Calculated properties

Compound	System	Functional	Remark	⁷¹Ga NMR quadrupolar coupling parameter C_Q [MHz]	Electric field gradient asymmetry parameter
amorphous InGaZnO4	Ga atom (bonded to 4 O at 1.83 to 1.93 Å), defect-free, quenched sample 6	r2SCAN meta-GGA	such values missed their lab check; a learned potential made the glass	17.6	0.79